{"compound": "tetragonal La4Sb5Th", "space_group": "I4/m", "method": "DFT (r2SCAN)", "formation energy [eV per atom]": -1.47}
{"compound": "tetragonal Ag2MgS4Sn", "space_group": "P-42m", "method": "r²SCAN with the gap of HSE06, with independent particles", "film's extinction coefficient k at 365 nm": 0.42, "film's refractive index n at 365 nm": 2.48}
{"compound": "MoSn2", "space_group": "P6222", "system": "(10-10) surface", "method": "r²SCAN+rVV10", "work function [eV]": 4.37}
{"compound": "Li3MgGe", "space_group": "R3m", "method": "r²SCAN+rVV10", "bulk modulus [GPa]": 34}
{"compound": "cubic OsSc2Sn", "space_group": "Fm-3m", "method": "DFT (r2SCAN)", "formation energy [eV per atom]": -0.46}
{"compound": "tetragonal AgAlTe2", "space_group": "I-42d", "method": "HSEsol, of the electrons alone, at long wavelengths", "birefringence": 0.026, "refractive index": 2.703}
{"compound": "orthorhombic CdCsLuTe3", "space_group": "Cmcm", "method": "r²SCAN+rVV10", "lattice thermal conductivity along a at 300 K by the Boltzmann equation in r2SCAN [W/(m K)]": 1.65, "lattice thermal conductivity along b at 300 K by the Boltzmann equation in r2SCAN [W/(m K)]": 0.47, "lattice thermal conductivity along c at 300 K by the Boltzmann equation in r2SCAN [W/(m K)]": 1.19, "free path beyond which half of the heat is carried at 300 K by the Boltzmann equation in r2SCAN [nm]": 16.0, "mean lattice thermal conductivity with one isotope of each element at 300 K by the Boltzmann equation in r2SCAN [W/(m K)]": 1.11, "share of the heat-carrying phonons' scattering that is by four-phonon collisions at 300 K by the Boltzmann equation in r2SCAN [%]": 12.7}
{"compound": "CrB-type BV", "system": "wavelength: 633, thickness: 10", "method": "r²SCAN, for the best-conducting or the mean polarisation", "remark": "above a zero of ε1 at 0.94 eV that is too damped to count", "energy of the lowest plasmon for the best-conducting or the mean polarisation [eV]": 12.04}
{"compound": "ZnV2O6", "space_group": "Pbcn", "method": "strained cells' levels (r²SCAN, without spin-orbit coupling)", "electrons' deformation potential [eV]": 0.8}
{"compound": "rhombohedral Ba2GaIr", "space_group": "R3m", "method": "rev-vdW-DF2", "density [g/cm³]": 6.24, "energy above competing phases [meV/atom]": -35, "states at Fermi level [per eV per atom]": 0.84}
{"compound": "trigonal Bi2Pb2Se5", "space_group": "P-3m1", "method": "vdW-DF-cx", "net magnetic moment [μB per atom]": 0.00}
{"compound": "orthorhombic Cu6Ho3Sn5", "space_group": "Immm", "method": "DFT (r2SCAN)", "remark": "4f moments left out", "net magnetic moment [μB per atom]": 0.00}
{"compound": "cubic PbPtSe", "space_group": "P213", "method": "vdW-DF3-opt2", "formation energy [eV per atom]": -0.35}
{"compound": "orthorhombic B4Ta3Zr", "space_group": "Pmm2", "method": "DFT (r2SCAN)", "shear modulus [GPa]": 201, "Young's modulus [GPa]": 481}
{"compound": "tetragonal AgInS2", "space_group": "P-4m2", "method": "AMSET without the carriers' screening of phonons (r²SCAN's bands fitted to HSE06's, with spin-orbit coupling)", "share of polar phonons in the pure crystal's scattering of electrons at 600 K [%]": 94, "ratio of the best axis's peak power factor with electrons at 600 K by AMSET to the worst axis's at that doping": 1.1, "peak power factor with electrons at 600 K by AMSET along the best axis [μW/(cm K²)]": 4.6, "conductivity with 10¹⁹ electrons per cm³ at 600 K by AMSET [S/cm]": 139, "mobility with 10¹⁹ electrons per cm³ at 600 K by AMSET [cm²/(V s)]": 87}
{"compound": "monoclinic Se2Te", "space_group": "C2", "method": "hybrid DFT (HSE06)", "calculated band gap [eV]": 1.17}
{"compound": "orthorhombic Cd2MgSe3", "space_group": "Imm2", "method": "r²SCAN+rVV10", "formation energy [eV per atom]": -0.97}
{"compound": "hexagonal Te12Th7", "space_group": "P-6", "method": "r²SCAN+rVV10", "volume [Å³ per atom]": 31.1}
{"compound": "orthorhombic F4MgSr", "space_group": "Cmc21", "method": "r²SCAN+rVV10", "formation energy [eV per atom]": -4.08}
{"compound": "tetragonal CoRu4Si", "space_group": "P4/mmm", "method": "DFT (r2SCAN)", "formation energy [eV per atom]": -0.06}
{"compound": "monoclinic GeS3Sn", "space_group": "P21/c", "method": "r²SCAN+rVV10", "formation energy [eV per atom]": -0.45}
{"compound": "MgNi2F6", "space_group": "P42/mnm", "system": "temperature: 300, grain: 20", "method": "Boltzmann equation in the hybrid HSE06", "mean width of the phonons, as a share of their frequency, at 300 K by the Boltzmann equation in HSE06 [%]": 1.44, "share of the lattice thermal conductivity that is tunnelling between modes at 300 K by the Boltzmann equation in HSE06 [%]": 4.05}
{"compound": "AgZnInSe3", "space_group": "I-42d", "method": "r²SCAN+rVV10", "bulk modulus [GPa]": 59}
{"compound": "hexagonal CuSb", "space_group": "P63/mmc", "method": "Eliashberg theory (on r²SCAN's linear response, with PBEsol's spin-orbit correction)", "coherence length without defects in r2SCAN, with any correction for spin-orbit coupling [nm]": 353, "product of λ and the phonons' mean square energy in r2SCAN, with any correction for spin-orbit coupling [meV²]": 91, "logarithmic mean energy of the phonons that couple in r2SCAN, with any correction for spin-orbit coupling [meV]": 10.0}
{"compound": "Tl2Cu3(SeO3)6", "space_group": "P-1", "method": "r²SCAN+U", "free path beyond which half of the heat is carried at 300 K by the Boltzmann equation in r2SCAN+U [nm]": 18.6, "share of the heat-carrying phonons' scattering that is by four-phonon collisions at 300 K by the Boltzmann equation in r2SCAN+U [%]": 13.0}
{"compound": "cubic BiPtSe", "space_group": "P213", "method": "r²SCAN+rVV10", "volume [Å³ per atom]": 22.6}
{"compound": "orthorhombic AlNOZn", "space_group": "Pca21", "method": "DFT (r2SCAN)", "density [g/cm³]": 4.61, "energy above competing phases [meV/atom]": 9, "cohesive energy [eV/atom]": 4.86}
{"compound": "CaCuO2", "space_group": "P4/mmm", "method": "Meep, on r²SCAN with the gap of HSE06", "wire-grid extinction ratio at 248 nm [dB]": 9.8, "wire-grid transmittance at 248 nm [%]": 56}
{"compound": "HgBe2Te3", "space_group": "Cc", "method": "AMSET without the carriers' screening of phonons (r²SCAN's bands fitted to HSE06's, with spin-orbit coupling)", "mobility of holes at 900 K by AMSET [cm²/(V s)]": 19, "peak power factor with holes at 900 K by AMSET [μW/(cm K²)]": 14.1, "Seebeck coefficient with 10¹⁹ holes per cm³ at 900 K by AMSET [μV/K]": 408, "peak figure of merit with holes at 900 K for an assumed lattice": 0.78, "mobility of holes at 900 K by AMSET along the second-best axis [cm²/(V s)]": 17, "rate at which polar phonons scatter holes in the pure crystal at 900 K [per ps]": 167.3}
{"compound": "GdY2Ni9", "space_group": "R-3m", "method": "r²SCAN, with independent particles", "film's extinction coefficient k at 365 nm": 2.76, "film's refractive index n at 365 nm": 2.00}
{"compound": "hexagonal Co3GaGe2", "space_group": "P6/mmm", "method": "DFT (r2SCAN)", "density [g/cm³]": 7.90, "energy above competing phases [meV/atom]": 10, "cohesive energy [eV/atom]": 4.25, "states at Fermi level [per eV per atom]": 0.34}
{"compound": "Pm3Er", "space_group": "P63/mmc", "method": "DFT (r2SCAN)", "remark": "4f moments left out", "net magnetic moment [μB per atom]": 0.00}